| crystal | method | remark | result |
|---|---|---|---|
| Ti2AlC(0001) [P63/mmc]/WC(10-11) [P-6m2] | r2SCAN+rVV10 | - | W_sep 4.93 J m-2; shortest interatomic distance across the interface 2.33 Å; ΔΦ (Ti2AlC relative to WC) 0.61 eV |
| ZrO2(100) [P42/nmc]/Na3AgO2(001) [Ibam] | r2SCAN+rVV10 | - | W_sep 1.32 J m-2; shortest interatomic distance across the interface 2.11 Å; potential step due to the interface dipole 2.75 eV |
| film of Au(111) on SrF2(110) (fluorite type) | r2SCAN+rVV10 | this method failed a lab check: a work of adhesion's change between two substrates | W_sep 0.45 J m-2; min(W_sep, 2γ_metal) 0.45 J m-2; Young–Dupré contact angle 129 deg |
| PrScO3(101) [Pnma]/CaS(100) [Fm-3m] | r2SCAN+rVV10 | - | W_sep 1.51 J m-2; shortest interatomic distance across the interface 2.33 Å; potential step due to the interface dipole -1.16 eV |
| ZrPtGe(100) [Pnma]/AlInP2(001) [P-4m2] [zincblende (100)] | r2SCAN+rVV10 | this method failed a lab check: work of separation | W_sep 2.76 J m-2 |
| InGaAs2(112) [P-4m2] [zincblende (110)]/AgAlS2(101) [I-42d] | r2SCAN+rVV10 | - | W_sep 0.81 J m-2; shortest interatomic distance across the interface 2.36 Å; potential step due to the interface dipole -0.43 eV |
| Pm-3m YZn(100) on P63/mmc Mg(0001) | r2SCAN+rVV10 | - | W_sep 1.89 J m-2; shortest interatomic distance across the interface 2.55 Å; ΔΦ (YZn relative to Mg) 0.50 eV |
| film of Cr(110) on ZrN(001) (rock salt type) | r2SCAN+rVV10 | - | W_sep 2.55 J m-2; min(W_sep, 2γ_metal) 2.55 J m-2; Young–Dupré contact angle 101 deg; interface distance d_int 2.40 Å |